Simulation summary

Calculations on rhombohedral AgNbS₃ (R3c, No. 161) (under uniaxial strain of +3.6% in the [1-100] direction) with GGA-PBEsol yield an energy relative to the unstrained cell of 4.749 meV/atom and a uniaxial stress, positive in tension of 2.322 GPa.